Simulation summary

## V_O + 2 H near the a-HfO2/a-InGaZn4O7 interface, 1.0 Å from interface 1 on the amorphous HfO2 side
TASK results
remark: one site in one model; a metastable level in HSE06; the same calculation in HSE06 missed its lab check
trap energy ET − EV for the +1/0 transition, with respect to the a-InGaZn4O7 valence band: 0.14 eV

## O vacancy in the vicinity of the a-InGaZn4O7/a-Al2O3 interface, 4-coordinated site (all Zn) in amorphous InGaZn4O7, 2.2 Å away from interface 1
TASK results
remark: one site in one model; a metastable level in HSE06; a lower structure may be missing; the same calculation in HSE06 missed its lab check
trap energy ET − EV for the +2/+1 transition, with respect to the a-InGaZn4O7 valence band: 1.20 eV